First-principles data

* ordered Sn0.5Ge0.5S1.5Se0.5 (C2/m), neutral v_S defect (next to 2 Ge and 1 Sn), 24-atom simulation cell, with respect to the elemental phases: PET-OMAD-S+D3(BJ) (machine-learned potential) formation energy 1.69 eV
* In6PAs5 (P3m1), neutral H_i defect, 36-atom simulation cell, with respect to the elemental phases: MACE-MPA-0 (machine-learned potential) formation energy 1.26 eV